Q: What does B3LYP-D4/C-PCM with no outer waters give for the uncharged aqueous species [RuO₂(C₃H₃O₄)(OH)(H₂O)] (trigonal bipyramidal, triplet, ligand bound by 1 carboxyl O, protonated at carboxyl O; ligand, in any protonation state: malonate)?
A: The bond length from Ru to the ligand's carboxyl O is 1.998 Å, the bond length from Ru to oxo is 1.712 Å, the bond length from Ru to hydroxide is 1.867 Å and the bond length from Ru to water is 2.125 Å.